Simulation summary

* ordered Sn0.25Ge0.75S0.5Se0.5 (#6), +2.4% [010] uniaxial strain: PBEsol directional harmonic mean hole mass ⟨1/m_h*⟩⁻¹ 0.519 m₀
* PtPdNi2 (#12), -1% [100] uniaxial strain: PBEsol electronic DOS in a window of about ±0.2 eV centered on the Fermi energy 1.482 states/eV per atom, mean magnitude of the group velocity on the Fermi surface 2.580 10⁵ m/s, spin polarization near E_F -67.12 %, largest on-site spin moment 0.776 μ_B, E_strain 1.200 meV per atom, axial stress under uniaxial loading (tensile positive) -3.095 GPa
* W2MoSi6 (#69), uniaxial [010] strain of +1.6%, laterally clamped: PBE mean nearest-neighbor separation 2.632 angstrom, minimum first-shell distance around Si 2.631 angstrom, longest Si bond length in the first coordination shell 2.681 angstrom
* SiO2 (P6222): PBE relative total energy (P1 phase taken as zero) -25.17 meV per atom
* Ag2MnInF7 (#74): r2SCAN largest on-site spin moment 4.590 μ_B
* graphite (C) (P63/mmc): LDA B_0 160 GPa [expt.: bulk modulus 36 GPa (graphite)]
* ordered Sr0.5Ca0.5O (#166), uniaxial [0001] strain of +2.4%, laterally clamped: LDA (remark: doubtful: the differences between the cells may be largely numerical noise or rounding) directional harmonic mean hole mass ⟨1/m_h*⟩⁻¹ 0.818 m₀
* AlN (F-43m), +2% biaxial strain in the (111) plane, other dimensions held: r2SCAN E_strain 13.74 meV per atom, mean in-plane stress σ_∥ (positive = tensile) 10.12 GPa
* AuAg2Bi2 (#64), pressurized to 2 GPa: r2SCAN electronic DOS in a window of about ±0.2 eV centered on the Fermi energy 0.404 states/eV per atom
* GaB2As3 (#44), +0.5% equibiaxial strain in (001): PBE electron effective mass 0.28 m₀
* Zr3CN2 (#12), shear strain of +5.4% between the [001] and [010] directions: MACE-MPA-0 (machine-learned potential) E_strain 17.97 meV per atom, tangential stress 8.422 GPa
* NbW2Mo (#6): PBEsol electronic DOS in a window of about ±0.2 eV centered on the Fermi energy 0.425 states/eV per atom, mean magnitude of the group velocity on the Fermi surface 7.523 10⁵ m/s
* Ga3PAs2 (#156), pressurized to 6 GPa: HSE06@PBE calculated energy gap 1.45 eV
* ordered In1.5Al0.5PN (#44): PET-MAD-S 1.6 (machine-learned potential) formation energy from the elements -0.26 eV atom⁻¹
* SnWS3Se (#156): PBEsol electronic DOS in a window of about ±0.2 eV centered on the Fermi energy 0.258 states/eV per atom
* Ta5NbN6 (P-6), +2.4% uniaxial strain along [11-20], other dimensions held: PET-OMAD-S (machine-learned potential) E_strain 9.399 meV per atom, axial stress under uniaxial loading (tensile positive) 11.07 GPa
* ordered Hf0.5Zr0.5Sn0.5Ge0.5O4 (#82): MACE-MPA-0 (machine-learned potential) cell volume per atom 11.3 Å³/atom
* Cs2LiInBr6 (Fm-3m): HSE06 calculated minimum direct band gap 2.695 eV
* 1T-SnSe2 (#164), -2% [1-100] uniaxial strain: PBE+D3(BJ) E_strain 2.935 meV per atom, axial stress under uniaxial loading (tensile positive) -1.838 GPa
* AlBP2 (#156): LDA calculated minimum direct band gap 1.306 eV
* ordered InSe0.5S0.5 (#31): GLLB-SC directional harmonic mean hole mass ⟨1/m_h*⟩⁻¹ 0.779 m₀
* HfSnO4 (#65): PBE (remark: doubtful: it includes the strain energy of another functional's geometry) formation energy from the elements -2.49 eV atom⁻¹
* Fe5Co2 (#69), +2.4% (001) biaxial strain, out-of-plane dimension fixed: PBEsol mean nearest-neighbor separation 2.433 angstrom, minimum first-shell distance around Fe 2.428 angstrom, longest Fe bond length in the first coordination shell 2.480 angstrom
* Hf2SnSiO8 (Imm2): r2SCAN formation energy from the elements -3.05 eV atom⁻¹
* FeCo6Pt7 (#123): PBE cell volume per atom 13.6 Å³/atom
* In3P2As (#156): LDA (remark: doubtful: the gap is so narrow that the bands may be crossed or inverted) calculated minimum direct band gap 0.100 eV
* Zn3HgSe4 (R3m): PBEsol calculated energy gap 0.16 eV
* LaTaO2S2 (#166): PBEsol calculated energy gap 0.41 eV
* AlW2Mo3 (#6), +2% equibiaxial strain in (100): PET-MAD-S 1.6 (machine-learned potential) E_strain 15.65 meV per atom, mean in-plane stress σ_∥ (positive = tensile) 7.954 GPa
* Ge2Ga2O5 (#164): rVV10 lowest Γ-point phonon frequency excluding acoustic modes (imaginary reported as negative) -158.8 1/cm
* SrSnO3 (#74): MACE-MPA-0+D3(BJ) (machine-learned potential) formation energy from the elements -2.51 eV atom⁻¹
* GaAlAsBi (#24): r2SCAN (remark: doubtful: the gap is so narrow that the bands may be inverted) directional harmonic mean hole mass ⟨1/m_h*⟩⁻¹ 0.056 m₀